{"formula": "Ag4Zn5", "sg": "I4/mmm", "case": "In_Zn defect (next to 4 Ag and 8 Zn), substitution level 1/15", "xc": "r2SCAN+rVV10", "DOS near EF (about ±0.4 eV) [states/eV per atom]": 0.226}
{"formula": "Ca2CdI6", "sg": "P-31m", "case": "v_Ca^0 defect, calculated in a cell of 27 atoms", "xc": "LDA", "M_tot per cell [μ_B]": 2, "largest atomic spin magnetic moment [μ_B]": 0.419}
{"formula": "Cu2Ge2Ni3", "sg": "R-3m", "case": "H_i^0 defect, calculated in a cell of 28 atoms", "xc": "AM05", "DOS near EF (about ±0.4 eV) [states/eV per atom]": 0.417}
{"formula": "MnN", "sg": "I4/mmm", "case": "Li_Mn defect, substitution level 1/16", "xc": "v2-sregTM", "DOS near EF (about ±0.4 eV) [states/eV per atom]": 0.416, "spin polarisation of the electronic states near the Fermi level [%]": 4.13, "M_tot per cell [μ_B]": 4.84, "largest atomic spin magnetic moment [μ_B]": 3.107}
{"formula": "(100)-oriented Au2Se4SiSr surface", "sg": "I222", "case": "thickness t = 13.1 Å", "xc": "GGA-PBEsol", "electron affinity (EA) [eV]": 3.7}
{"formula": "(11-20)-oriented AgIr3Sc4 surface", "sg": "R-3m", "case": "thickness t = 6.8 Å", "xc": "GGA-PBEsol", "calculated energy band gap [eV]": 0.0}
{"formula": "Ga2AsSb", "sg": "I-42d", "case": "(110) surface, 4.2 Å film", "xc": "r²SCAN", "electron affinity (EA) [eV]": 3.8}
{"formula": "(0001)-oriented Ag4Al2Mg surface", "sg": "R-3m", "case": "thickness t = 13.9 Å", "xc": "WC", "DOS near EF (about ±0.2 eV) [states/eV per atom]": 0.281}
{"formula": "CuNbSe3", "sg": "R-3", "xc": "OFR2", "remark": "doubtful: it includes the strain energy of another functional's geometry", "enthalpy of formation [eV atom⁻¹]": -0.5}
{"formula": "Co3Nb", "sg": "Pmmn", "xc": "GGA-PBEsol", "DOS near EF (about ±0.2 eV) [states/eV per atom]": 1.262, "largest atomic spin magnetic moment [μ_B]": 0.622}
{"formula": "Sc4CSb2", "sg": "I4/mmm", "case": "Sn substituting for Sb, 1 in 10", "xc": "GGA-PBEsol", "DOS near EF (about ±0.4 eV) [states/eV per atom]": 0.710}
{"formula": "Pb4SnSSe4", "sg": "I4/m", "case": "(100) surface, 4.8 Å film", "xc": "r²SCAN", "surface energy σ [J m-2]": 0.4}
{"formula": "ScTe2", "sg": "Immm", "xc": "GGA-PBEsol", "softest optical mode frequency at q = 0 (negative if unstable) [cm-1]": 69.69}
{"formula": "AgLaPt4", "sg": "F-43m", "case": "Au_Ag defect, substitution level 1/4", "xc": "r²SCAN", "DOS near EF (about ±0.4 eV) [states/eV per atom]": 0.543}
{"formula": "MnNi14As", "sg": "P4/mmm", "case": "neutral Ni vacancy (site 5 of 5), 32-atom cell", "xc": "HISS", "M_tot per cell [μ_B]": 31.8, "largest atomic spin magnetic moment [μ_B]": 4.252}
{"formula": "Co7Pt3", "sg": "C2/m", "case": "(110) surface, 14.0 Å film", "xc": "GGA-PBEsol", "calculated energy band gap [eV]": 0.0}
{"formula": "(110)-oriented AsCaIn surface", "sg": "P4/nmm", "case": "thickness t = 11.7 Å", "xc": "HSE06", "remark": "doubtful: it includes the strain energy of another functional's geometry", "surface energy σ [J m-2]": 0.4}
{"formula": "Cd5Hg3Te8", "sg": "P-4", "case": "In substituting for Cd (site 2 of 4), 1 in 10", "xc": "r²SCAN", "unit-cell edge length a [Å]": 6.592, "lattice parameter c [Å]": 13.19, "mean dopant–neighbour distance over the 4 closest atoms [Å]": 2.894, "relative change in volume per atom [%]": 1.303}
{"formula": "LaNiBi", "sg": "F-43m", "xc": "PET-OMat-S (machine-learned potential)", "longitudinal wave speed cL in a polycrystal [km/s]": 3.624, "transverse sound velocity vt of the polycrystalline aggregate [km/s]": 2.053, "Debye temperature from elastic constants [K]": 231.1}
{"formula": "AuO6Sc3", "sg": "P-1", "xc": "HSE06", "unit-cell edge length a [Å]": 3.268, "cell parameter along the b axis [Å]": 5.267, "lattice parameter c [Å]": 6.781}
{"formula": "Ge2PtZr2", "sg": "P4/mbm", "case": "Pt_Ge^0 defect, calculated in a cell of 30 atoms", "xc": "revTPSS", "remark": "doubtful: the average over energy may be far from the value at the Fermi level itself, and can even change the other way", "DOS near EF (about ±0.4 eV) [states/eV per atom]": 0.471}
{"formula": "NbVS5", "sg": "P21/m", "case": "sheet, 2 layers", "xc": "HSE12s+SOC", "DOS near EF (about ±0.2 eV) [states/eV per atom]": 0.162}
{"formula": "Ge4O12TiZr", "sg": "C2", "case": "v_Ge^0 defect (site 1 of 2), calculated in a cell of 36 atoms", "xc": "LC-ωPBE", "calculated largest energy gap near the Fermi level [eV]": 6.601, "calculated highest occupied to lowest unoccupied eigenvalue gap [eV]": 6.601, "M_tot per cell [μ_B]": 2, "largest atomic spin magnetic moment [μ_B]": 0.604}
{"formula": "VWGeSi3", "sg": "Amm2", "case": "Fe substituting for W, 1 in 6", "xc": "r²SCAN", "unit-cell edge length a [Å]": 4.501, "cell parameter along the b axis [Å]": 4.519, "lattice parameter c [Å]": 7.840, "mean dopant–neighbour distance over the 10 closest atoms [Å]": 2.574, "relative change in volume per atom [%]": -1.392}
{"formula": "(100)-oriented Al3As5B2 surface", "sg": "I-4m2", "case": "thickness t = 3.7 Å", "xc": "HISS", "electron affinity (EA) [eV]": 3.5}
{"formula": "(110)-oriented AlCoIrTi surface", "sg": "P4mm", "case": "thickness t = 4.3 Å", "xc": "SG4", "remark": "doubtful: it includes the strain energy of another functional's geometry", "surface energy σ [J m-2]": 2.1}
{"formula": "Cu2InFeSe4", "sg": "I-42m", "case": "(100) surface, 8.5 Å film", "xc": "HSE06", "largest atomic spin magnetic moment [μ_B]": 3.791}
{"formula": "HfN4Nb2Zr", "sg": "C2/m", "case": "F_N defect (next to 2 Hf, 3 Nb and 1 Zr), doped with 4.17% fluorine", "xc": "GGA-PBEsol", "DOS near EF (about ±0.4 eV) [states/eV per atom]": 0.307}
{"formula": "CrMnSi2Y", "sg": "I-4m2", "case": "C_i^0 defect, calculated in a cell of 25 atoms", "xc": "r2SCAN+rVV10", "DOS near EF (about ±0.4 eV) [states/eV per atom]": 0.444, "spin polarisation of the electronic states near the Fermi level [%]": 5.52, "M_tot per cell [μ_B]": 3.771, "largest atomic spin magnetic moment [μ_B]": 3.426}
{"formula": "RbKZnGe", "sg": "Amm2", "xc": "vdW-DF2", "G_VRH [GPa]": 5.98, "Young's modulus (Voigt–Reuss–Hill average) [GPa]": 15.61, "polycrystalline Poisson's ratio ν (Hill average)": 0.306, "longitudinal wave speed cL in a polycrystal [km/s]": 2.659, "transverse sound velocity vt of the polycrystalline aggregate [km/s]": 1.405, "Debye temperature from elastic constants [K]": 141.6}
{"formula": "Cu6In2SbSn", "sg": "Pmm2", "xc": "GGA-PBEsol", "volume per atom [Å3/atom]": 17}
{"formula": "SSe7Zn8", "sg": "R3m", "case": "Zn_i^0 defect, 48-atom supercell, elemental reference states", "xc": "GGA-PBEsol", "ΔEf [eV]": 2.7}